First-principles data

[r²SCAN+rVV10] single Co atom on free-standing graphene with an O-doped divacancy (4 rim C atoms replaced by O), where it lands (remark: this method missed its lab check): absolute out-of-plane displacement from the sheet mid-plane = 0.18 Å